First-principles data

formula  symmetry  system  theory  remark  result
tetragonal PbCaF4  I41/amd  -  r²SCAN  -  directional harmonic mean hole mass ⟨1/mh*⟩⁻¹ 2.946 m0
monoclinic BaGe2O5  C2/c  -  r²SCAN  without LO-TO splitting  maximum zone-center phonon frequency (no LO-TO splitting) 826 cm^-1
hexagonal GaGe5  P-6m2  -  r²SCAN  -  mass density 6.446 g/cm³; average nearest-neighbor distance ⟨dNN⟩ 2.951 Å; lattice constant a 2.951 Å; cell parameter along the c axis 14.79 Å; ⟨dNN⟩ (Ge site, 12-fold coordination) 2.975 Å
trigonal Ti3MoAl2  P-3m1  -  HSE  -  E_f -0.44 eV per atom
cubic TiCr2  Fd-3m  +1.5% biaxial strain in the (001) plane  GGA-PBEsol  without LO-TO splitting  maximum zone-center phonon frequency (no LO-TO splitting) 413 cm^-1
VZrCN  I41md  -  rSCAN  doubtful: it includes the strain energy of another functional's geometry  E_f -1.08 eV per atom
rhombohedral CdGeBr6  R-3  -  optB88-vdW  -  mean atomic volume 28.2 Å³ per atom
cubic TiCrNiAl  F-43m  +2.4% uniaxial strain along [001], other dimensions held  r²SCAN  -  magnetic moment 1.25 Bohr magnetons per atom